## hafnium zirconium cobalt silicide Hf2ZrCo4Si4 (space group Immm)
DFT (r2SCAN) results
incompressibility: 187 GPa